Formula	Case	Functional	Remark	Mean H-Si ICOHP (added H bonded to 1 Si) [eV]	Mean H-Si bond order ICOBI (added H bonded to 1 Si)
Si(110), with one H on each top Si atom, after adsorbing 0.8 HCl per nm²	1.25 nm² cell	r2SCAN+rVV10	a rebuilt layer, which a real surface needn't reach; from a provisional projection	-6.10	0.89